First-principles data

Compound & Symmetry & System & Method & Remark & Result \\
\hline
CoAl & Pm-3m & He migration by the interstitial mechanism, at the highest saddle for diffusion in three dimensions, He next to 1 Al and 1 Co & r2SCAN meta-GGA & run without spin, though r2SCAN would give the crystal moments & Bader charge on He -0.21 e; Bader atomic volume of helium 3.6 Å^3 \\
silicon-rich amorphous SiN:H containing 13 at.% hydrogen (modeled as Si52N56H16) & - & one He atom, at one cell's bottleneck, in a ring of 5 Si and 5 N atoms, centred 1.08 Å from the nearest atom of the undisturbed glass, closest contact He to H 1.72 Å, at the transition state & r2SCAN+rVV10 & the glass is a bond-switching model & Bader charge on He -0.06 e; largest single-atom displacement of the glass network 0.66 Å; energy cost of deforming the glass 0.52 eV \\